Computed values

Mn₃Ni₉Ga₄ (P4/mmm), -0.8% (001) biaxial strain by DFT (PBE) => lattice strain perpendicular to the (001) planes 1.149 %
Ba₂HfPbO₆ (P4/mmm), -0.75% (001) biaxial strain by DFT (PBEsol) => lattice strain perpendicular to the (001) planes 0.421 %
scheelite-type CaMoO₄ (I4₁/a), -1.5% (001) biaxial strain by r2SCAN meta-GGA => lattice strain perpendicular to the (001) planes 1.194 %
ordered In₀.₅Al₀.₅Sb (P4̄m2), -1.5% (001) biaxial strain by DFT (PBE) => lattice strain perpendicular to the (001) planes 1.456 %
TaWRu₃Co₃ (P4mm), +1.5% (001) biaxial strain by r2SCAN meta-GGA => lattice strain perpendicular to the (001) planes -1.648 %
ordered W₀.₅Mo₀.₅O₃ (P4/n), +0.5% (001) biaxial strain by DFT (PBE) => lattice strain perpendicular to the (001) planes -0.219 %
Sr3HfSnO7 (I4mm), +2.25% biaxial strain in the (001) plane by DFT (PBEsol) => lattice strain perpendicular to the (001) planes -1.265 %
AgPb₄O₄Cl (P4/n), -1.5% (001) biaxial strain by rev-vdW-DF2 => lattice strain perpendicular to the (001) planes 0.796 %